{"compound": "orthorhombic Si2N2O", "space_group": "Cmc2_1, no. 36", "system": "phosphorus–phosphorus complex (P_Si–P_Si), charge 0, atom: P with 3 N at 1.53 to 1.68 Å and 1 O at 1.58 Å, part of the defect", "method": "PBEsol ΔSCF on r2SCAN geometries", "remark": "such values missed their lab check, which had only other elements", "P 2p core-level shift with respect to P_Si in the +1 charge state [eV]": -1.75}
{"compound": "GaP", "system": "missing phosphorus atom (v_P), charge -3, atom: P with 4 Ga at 2.32 to 2.42 Å, 3.9 Å from the defect", "method": "r2SCAN ΔSCF", "remark": "such values missed their lab check, which had only other elements; metastable, as the same atoms form a lower defect; one k-point can split like atoms by about 0.3 eV", "P 2p XPS chemical shift relative to the defect-free host [eV]": -1.11, "initial-state term of ΔE_B(P 2p) (defective minus perfect crystal) [eV]": -1.06, "final-state contribution to the P 2p core-level shift relative to the perfect crystal [eV]": -0.05}
{"compound": "hafnon (HfSiO4)", "system": "phosphorus–yttrium complex (P_Si–Y_Hf), charge -2, atom: P with 3 O at 1.57 to 1.59 Å and 1 Si at 2.30 Å, part of the defect", "method": "r2SCAN ΔSCF", "remark": "such values missed their lab check, which had only other elements", "P 2p core-level shift with respect to P_Si in the +1 charge state [eV]": -3.16, "initial-state component of the P 2p XPS chemical shift, referenced to phosphorus substituting for silicon in the +1 charge state [eV]": -2.86, "final-state screening term in ΔE_B(P 2p) relative to P_Si(q = +1) [eV]": -0.30}
{"compound": "tetragonal ZrSiO4", "space_group": "I4_1/amd, no. 141", "system": "fluorine–phosphorus complex (F_O–P_Si), charge 0, atom: P with 3 O at 1.57 to 1.59 Å and 1 Si at 2.34 Å, part of the defect", "method": "r2SCAN ΔSCF", "remark": "such values missed their lab check, which had only other elements", "P 2p core-level shift with respect to P_Si in the +1 charge state [eV]": -2.42, "initial-state component of the P 2p XPS chemical shift, referenced to phosphorus substituting for silicon in the +1 charge state [eV]": -2.08, "final-state screening term in ΔE_B(P 2p) relative to P_Si(q = +1) [eV]": -0.34}
{"compound": "InP", "system": "nitrogen–vacancy complex (N_P–v_P), charge -1, atom: P with 4 In at 2.54 to 2.63 Å, 4.1 Å from the defect", "method": "HSE06 ΔSCF on r2SCAN geometries", "remark": "such values missed their lab check, which had only other elements; one k-point can split like atoms by about 0.3 eV", "P 2p XPS chemical shift relative to the defect-free host [eV]": -0.46}